| Crystal | Symmetry | System | observed | Functional | Result |
|---|---|---|---|---|---|
| PbF2 | P4/nmm, No. 129 | - | PbF2 (cubic, Fm-3m): band gap = 5.0 eV; PbF2 (phase not stated): band gap = 5.8 eV (300 K), density = 8.24 g/cm³ (293 K, one of two values) | PBE0 | theoretical smallest direct gap 6.12 eV; theoretical fundamental gap including spin–orbit effects 5.69 eV; ρ 8.54 g/cm³; energy relative to the most stable decomposition products 54 meV/atom |
| La2SeS2 | P-3m1, No. 164 | - | - | r²SCAN | mean atomic volume 28.2 Å^3/atom |
| BaHf(BO3)2 | R-3, No. 148 | - | - | HSE06 | theoretical Eg 6.62 eV |
| Fe8GeSi3O16 | P-4m2, No. 115 | - | - | r²SCAN+U | mean atomic volume 10.2 Å^3/atom |
| CsPd2P2 | Cmcm, No. 63 | - | - | r²SCAN+rVV10 | formation enthalpy -0.59 eV atom⁻¹ |
| TeO3 | P4_1, No. 76 | - | TeO3 (R-3c): formation enthalpy = -83.6 kcal/mol, or -0.906 eV/atom | PBE | formation enthalpy -0.50 eV atom⁻¹ |
| PNH5Cl | Pmn2_1, No. 31 | - | - | r²SCAN+D4 | mean atomic volume 12.5 Å^3/atom |
| Hg3AsSe4Br | P6_3mc, No. 186 | - | - | HSEsol | magnetic moment 0.00 μB/atom |
| Na3ZnO(PO4) | Pna21 | - | - | HSE06 | formation enthalpy -2.08 eV atom⁻¹ |
| ZrCu | Cm, No. 8 | - | - | r²SCAN | magnetic moment 0.04 μB/atom |
| Ag4AuSbTe4 | Cc, No. 9 | - | - | r²SCAN+rVV10 | ρ 7.87 g/cm³; energy of cohesion 2.97 eV atom⁻¹ |
| AgBiS2 | I4_1/amd, No. 141 | - | - | r²SCAN | magnetic moment 0.00 μB/atom |
| K3P | P6_3/mmc, No. 194 | - | - | an optimally tuned hybrid (PBE-based) | min. direct gap minus Eg (optimally tuned hybrid DFT) 0.06 eV; optimally tuned short-range exact-exchange fraction 24.9 %; WF spread Ω for the orbital used to tune the hybrid 3.64 Å² |
| K4NbSb3O12 | R-3m, No. 166 | compare: mixture | - | LDA | LDA equilibrium volume 14.16 Å^3/atom; E_f (LDA) -2.124 eV atom⁻¹ |
| Ta5ReRu2Os2 | R-3m, No. 166 | spin-unpolarized | - | PBE | ρ 17.16 g/cm³; energy of cohesion 8.19 eV atom⁻¹; N(EF) 0.74 per eV per atom |
| MgCd2PI3 | Pm, No. 6 | - | - | r²SCAN+rVV10 | mean atomic volume 35.1 Å^3/atom |